At the DD-RSH-CAM level, Re incorporated on the Hf sublattice (Re_Hf) in HZO (HfZrO₄) in Cmmm (remark: the carriers may be the host's own; a charge may not be stable) shows a lower end of the stable charge-state range of -3 e.
According to r²SCAN with HSE06 band edges, Re incorporated on the In sublattice (Re_In) in AlInP₂ in P4̄m2 has a lower end of the stable charge-state range of -1 e.
At the DD-RSH-CAM level, Na on Al's site in InAl3P4 in P-43m (an ordered alloy) shows a lower end of the stable charge-state range of -2 e.